DFT results

rhombohedral Ba2PBr (space group R-3m) | PBEsol | E_form: -1.65 eV per atom
rhombohedral AsSb2Te4 (space group R-3m) | TM (remark: doubtful: it includes the strain energy of another functional's geometry) | E_form: -0.02 eV per atom
orthorhombic copper vanadium selenide (space group Pmn2_1) | r2SCAN | E_form: -0.44 eV per atom
BaRa2Ga3Si3H3 (space group R3) | r2SCAN | E_form: -0.46 eV per atom
orthorhombic ZrNb (space group Pmm2) | HSE06 | E_form: 0.15 eV per atom
trigonal Pt2Ni3Ge4 (space group P3m1) | HSE06 | E_form: -0.38 eV per atom
trigonal Y2S2Te (space group P-3m1) | r2SCAN | E_form: -2.17 eV per atom
tetragonal V2CrIr9 (space group P4/mmm) | SevenNet-0 (machine-learned potential) | E_form: -0.39 eV per atom